Computed values

CoLu/amorphous zirconia gate stack | r²SCAN (remark: a learned potential made the glass; this method failed a lab check: effective work function on HfO₂) | effective work function (EWF): 3.636 eV